Simulation summary

[r2SCAN] a-Ga-Zn-O (cation ratio Ga:Zn = 1:2), Zn atom (bonded to 4 O; 3.71 Å from the defect) at interstitial H (charge -1; as a hydroxyl; nearest metals Zn at 2.3 Å, Zn at 2.4 Å, Ga at 2.6 Å, Ga at 2.6 Å and Ga at 2.9 Å) (remark: not checked against measurements; a learned potential made the glass; metals trap two of the electrons, and in HSE06 such forms are almost never as stable as charge +1; without the cell's charged background, about 0.2 eV higher per unit of positive charge; with the core hole its sign may differ): initial-state zinc 1s core-electron binding energy minus its mean value in the film without defects = -0.06 eV, initial-state Zn 1s core-level binding energy shift relative to the same atom in the defect-free structure = -0.29 eV
[r2SCAN] monoclinic (P21/c) Hf0.5Zr0.5O2 with Gd on 6.25% of the cation sites and Ta on 6.25% of the cation sites, stress-free, one quasi-random Hf14Zr14Gd2Ta2O64 cell: orientationally averaged static dielectric constant, clamped cell = 19.6, lowest principal clamped static permittivity ε^S = 16.0, intermediate principal value of the clamped static dielectric tensor = 20.5, maximum principal value of the clamped static dielectric tensor (constant strain) = 22.3
[rev-vdW-DF2] the reaction SiBrI2* → SiBrI* + I* on Si-terminated tetragonal MoSi2(112) (remark: the surface itself rearranges): length of the breaking Si-I bond in the transition state = 2.88 angstrom, rigid-slab imaginary frequency at the first-order saddle point, given as a positive number = 7 cm^-1, net charge on the adsorbate at the saddle point (Bader partitioning) = -0.36 e, ZPE(TS) − ZPE(reactant state) = -0.02 eV
[ωB97M-V/SMD//B3LYP-D4] Si(CH2SiH3)(OH)2-CH2SiH3 dissolved in water, dash indicates the target bond, before onset of attack: WBI(Si–C_leaving) = 0.80, IAO charge on the central Si atom = 1.73 e, intrinsic atomic orbital (IAO) charge of the departing carbon = -1.12 e, HOMO eigenvalue = -10.302 eV, LUMO level (possibly a diffuse orbital) = 0.844 eV
[r²SCAN+rVV10] one bismuth atom on a free-standing, defect-free graphene sheet (remark: not checked against measurements): through-plane migration barrier across the sheet from the landing site = 13.95 eV
[HSE06+D3(BJ)//r²SCAN+rVV10] Rh_6 cluster on monolayer WS2, lowest-energy structure found, unreacted with the surface (remark: the same calculation in r2SCAN+rVV10 missed its lab check): cluster binding energy per atom vs. separated adatoms on the surface (positive = bound) = 0.78 eV, per-atom atomization energy of the supported cluster, to free atoms and the bare surface = 3.24 eV, dissociation energy into adsorbed 4-atom and 2-atom clusters = 1.59 eV
[B3LYP-D4/C-PCM with no outer waters] aqueous [MoF6(H2O)], capped trigonal prismatic, singlet: highest harmonic vibrational frequency = 3760 cm^-1
[HISS] regular Al-O bond near the interface of Al2O3 on GaN(0001), 1.6 Å into the amorphous Al2O3 from interface 1, the Ga face, (0001), of GaN against Al2O3, total charge 0, reaction: among the atoms of Al-O + H2, a step that breaks Ga-O, O-Al and H-H and forms Ga-H and O-H (remark: one path at one site in one model; not checked against measurements): energy of the final state relative to the initial state = 0.37 eV